First-principles data

When the (001) face of orthorhombic V6CrMn (Amm2, #38) (terminated by V2Mn over V and, on the other side, terminated by V2Cr over V) is calculated with r²SCAN, the surface energy γ̄ (mean of top and bottom surfaces) is 2.47 J/m^2 and the average tensile surface stress (τ_11 + τ_22)/2 is -0.5 N/m.
We ran r²SCAN on the (11-20) face of hexagonal K3Ta3O6(BO3)2 (P-62m, #189) (terminated by O over Ta and, on the other side, terminated by O over Ta2O2) and found that its surface energy γ̄ (mean of top and bottom surfaces) is 1.54 J/m^2 and its average tensile surface stress (τ_11 + τ_22)/2 is 1.1 N/m.
We ran r²SCAN on the (100) surface of CsCl-type MgPd (Pm-3m) (ending in Mg over Pd and, on the other side, ending in Pd over Mg) and found that its surface energy γ̄ (mean of top and bottom surfaces) is 1.58 J/m^2 and its average tensile surface stress (τ_11 + τ_22)/2 is 1.1 N/m.
When the (001) face of monoclinic Cu3AsSe3S (Cm, #8) (terminated by half a plane of Cu over 2 Se and, on the other side, terminated by half a plane of Cu over SeS) is calculated with r²SCAN, the surface energy γ̄ (mean of top and bottom surfaces) is 0.43 J/m^2 and the average tensile surface stress (τ_11 + τ_22)/2 is 0.1 N/m.
We ran r²SCAN on the (111) surface of TaRuSb (F-43m) (ending in Sb over Ru and, on the other side, ending in Ta over Ru) and found that its surface energy γ̄ (mean of top and bottom surfaces) is 2.09 J/m^2 and its average tensile surface stress (τ_11 + τ_22)/2 is 0.9 N/m.
We ran r²SCAN on the (100) surface of Sc3RuZn2 (P4/mmm) (ending in 3 Sc over RuZn2 and, on the other side, ending in RuZn2 over 3 Sc) and found that its surface energy γ̄ (mean of top and bottom surfaces) is 1.81 J/m^2 and its average tensile surface stress (τ_11 + τ_22)/2 is 1.5 N/m.
We ran r²SCAN on the (10-11) face of trigonal Ca3Ga3Ge3O14 (P321, #150) (terminated by Ca over 2 O and, on the other side, terminated by O over Ga) and found that its surface energy γ̄ (mean of top and bottom surfaces) is 0.88 J/m^2 and its average tensile surface stress (τ_11 + τ_22)/2 is 0.9 N/m.
We ran r²SCAN on the (100) face of cubic RuRhZnSn (F-43m, #216) (terminated by RuRh over ZnSn and, on the other side, terminated by ZnSn over RuRh) and found that its surface energy γ̄ (mean of top and bottom surfaces) is 2.35 J/m^2 and its average tensile surface stress (τ_11 + τ_22)/2 is 1.3 N/m.
We ran r²SCAN on the (001) face of monoclinic Y4PdPt3 (Pm, #6) (terminated by Y over Pt, Pt, Y and Y and, on the other side, terminated by Y over Pd) and found that its surface energy γ̄ (mean of top and bottom surfaces) is 1.40 J/m^2 and its average tensile surface stress (τ_11 + τ_22)/2 is 1.5 N/m.
We ran r²SCAN on the (100) face of orthorhombic V2Rh3Ir3 (Amm2, #38) (terminated by VRhIr2 over VRh2Ir and, on the other side, terminated by VRh2Ir over VRhIr2) and found that its surface energy γ̄ (mean of top and bottom surfaces) is 2.67 J/m^2 and its average tensile surface stress (τ_11 + τ_22)/2 is 3.0 N/m.
We ran r²SCAN on the (001) surface of Sr2Zn4AlSi3 (P-4m2) (ending in Sr over Si and, on the other side, ending in Zn over AlSi) and found that its surface energy γ̄ (mean of top and bottom surfaces) is 1.10 J/m^2 and its average tensile surface stress (τ_11 + τ_22)/2 is 0.1 N/m.
When the (111) face of cubic MnInCr4S8 (F-43m, #216) (terminated by half a plane of Cr over Mn and, on the other side, terminated by half a plane of Cr over In) is calculated with r²SCAN, the surface energy γ̄ (mean of top and bottom surfaces) is 0.77 J/m^2 and the average tensile surface stress (τ_11 + τ_22)/2 is 0.2 N/m.
When the (0001) face of rhombohedral HgGaSbTe (R3m, #160) (terminated by half a plane of Hg over Sb and, on the other side, terminated by half a plane of Hg over Te) is calculated with r2SCAN+rVV10, the surface energy γ̄ (mean of top and bottom surfaces) is 0.61 J/m^2 and the average tensile surface stress (τ_11 + τ_22)/2 is 0.9 N/m.
When the (010) face of orthorhombic TbPt2Si (Pnma, #62) (terminated by half a plane of Pt over Pt and, on the other side, terminated by half a plane of Pt over TbSi) is calculated with r²SCAN, the surface energy γ̄ (mean of top and bottom surfaces) is 1.86 J/m^2 and the average tensile surface stress (τ_11 + τ_22)/2 is -0.1 N/m.
When the (101) face of tetragonal PrAlGe (I41md, #109) (terminated by Pr over Al and, on the other side, terminated by Pr over Ge) is calculated with r²SCAN, the surface energy γ̄ (mean of top and bottom surfaces) is 1.15 J/m^2 and the average tensile surface stress (τ_11 + τ_22)/2 is 0.7 N/m.
We ran r²SCAN on the (0001) face of rhombohedral CaRhF6 (R-3, #148) (terminated by Ca over 3 F and, on the other side, terminated by 3 F over Rh) and found that its surface energy γ̄ (mean of top and bottom surfaces) is 0.61 J/m^2 and its average tensile surface stress (τ_11 + τ_22)/2 is -1.0 N/m.